Calculated properties

We ran PBEsol on Ga1 La3 [I4/mmm] and found that its ρ × λ parallel to the c axis is 11.98 10⁻¹⁶ Ω m².